DFT results

Compound  System  Theory  Remark  Lower estimate of log10 of the relative uptake rate, Pt(111) vs. SiO2, at T = 150 °C  Lower estimate of log10 of the relative uptake rate, Pt(111) vs. SiO2, at T = 250 °C  Lower estimate of log10 of the relative uptake rate, Pt(111) vs. SiO2, at T = 350 °C  Upper limit of the log10 uptake-rate ratio Pt(111)/SiO2 at 150 °C  Upper limit of the log10 uptake-rate ratio Pt(111)/SiO2 at 250 °C  Upper limit of the log10 uptake-rate ratio Pt(111)/SiO2 at 350 °C
clean Pt(111) vs. amorphous SiO2 with 4.1 OH/nm²  initial uptake of RuO4 with no inhibitor, gas-phase precursor at a pressure of 10 Pa  transition-state theory on rev-vdW-DF2//r2SCAN+rVV10 (no better than guessing on published processes)  this method missed its lab check on sticking probabilities; first steps on ideal surfaces, not a film's selectivity; one patch of a glass that a learned potential made; the limits are for a further step that takes 1 s or no time; the slab has a lower form; this approach missed its lab check on selectivity; uptake on Pt(111) may be too high  12.2  8.8  5.4  24.7  23.1  21.9